Calculated properties

GGA-PBE predicts that LaAgO2 in R-3m (on the lattice of LuAgO2) has a hole effective mass (harmonic mean over directions) of 0.584 mₑ.
GGA-PBE gives L12 TiCo3 in Pm-3m (at 8 GPa) (remark: doubtful) a magnetic moment per atom of 0.0 μ_B/atom.
GGA-PBE gives Ge$_3$Si$_3$N$_8$ in P$\bar{6}$ (+3.6% biaxial strain in the (0001) plane) (remark: doubtful) a hole effective mass (harmonic mean over directions) of 1.861 mₑ and a strain energy of 40.32 meV atom⁻¹.
vdW-DF-cx predicts that Be$_3$CdS$_2$Te$_2$ in R3m has an electron effective mass of 0.27 mₑ.
GGA-PBE gives Ti$_3$NbN$_4$ in I4/mmm (+0.5% biaxial strain in the (110) plane) a DOS near E$_F$ (about ±0.2 eV) of 0.451 states/eV per atom, a strain energy of 0.658 meV atom⁻¹ and an average in-plane stress (σ$_{xx}$ + σ$_{yy}$)/2 (tensile > 0) of 2.788 GPa.
PET-OMat-S+D3(BJ) (machine-learned potential) predicts that In5ScN6 in P31m has a lowest optical-branch frequency at the BZ center (negative for an imaginary mode) of 94.40 1/cm.
r²SCAN gives CdZnTe$_2$ in P$\bar{4}$m2 an a-axis length of 4.462 angstrom, a length of lattice vector c of 6.386 angstrom, a crystal density of 5.656 g/cm^3, an average nearest-neighbor distance ⟨d$_{NN}$⟩ of 2.707 angstrom and a shortest interatomic distance involving Cd of 2.821 angstrom.
r²SCAN predicts that Ba$_2$ZrTiO$_6$ in Fm$\bar{3}$m (+1.5% uniaxial strain along [110]) has a hole effective mass (harmonic mean over directions) of 1.257 mₑ, a strain energy of 2.534 meV atom⁻¹ and a uniaxial stress (+ tensile, − compressive) of 3.916 GPa.
PET-OMat-S (machine-learned potential) predicts that β-NaFeO2-type magnesium silicon nitride (+1.6% biaxial strain in the (001) plane, other dimensions held) has a strain energy of 7.269 meV atom⁻¹ and an average in-plane stress (σ$_{xx}$ + σ$_{yy}$)/2 (tensile > 0) of 6.490 GPa.
GGA-PBE predicts that MgCdSe$_2$ in P3m1 (+1.5% biaxial strain in the (11-20) plane, other dimensions held) has a strain energy of 3.521 meV atom⁻¹ and an average in-plane stress (σ$_{xx}$ + σ$_{yy}$)/2 (tensile > 0) of 1.435 GPa.
GGA-PBEsol gives Rb$_2$PbCdCl$_6$ in P4/mmm (on the lattice of Cs2PbCdCl6) an average nearest-neighbor distance ⟨d$_{NN}$⟩ of 2.843 angstrom and a mean Rb-site bond distance (CN = 12) of 3.845 angstrom.
LDA predicts that HfTiN$_2$Cl$_2$ in Pmm2 (remark: doubtful) has a hole effective mass (harmonic mean over directions) of 0.396 mₑ.
optB88-vdW gives CoAg in P3m1 (-0.5% biaxial strain in the (0001) plane) a magnetic moment per atom of 0.8 μ_B/atom.
LDA gives Sn$_2$SeTe$_3$ in P3m1 a DOS near E$_F$ (about ±0.2 eV) of 0.550 states/eV per atom.
optB88-vdW predicts that Zr$_3$NbN$_4$ in Imma (remark: doubtful: it includes the strain energy of another functional's geometry) has a relative energy E$_{rel}$ (reference: P4/mmm ordering) of 0.169 meV atom⁻¹.
LDA gives Ga$_2$AlAs$_3$ in Cm a calculated lowest direct bandgap of 0.565 eV.